{"compound": "monoclinic HfO2", "space_group": "P21/c", "system": "W on Hf's site next to a vacancy of Hf, net spin 0 μB at charge -2 and 1 μB at charge -3", "method": "r2SCAN", "remark": "such barriers missed their lab check, and real ones can be far lower", "Eb,n (classical, CC diagram, q = -2 before capture) [eV]": 0.06, "ΔEb for e⁻ capture (Marcus), initial charge state -2 [eV]": 0.04}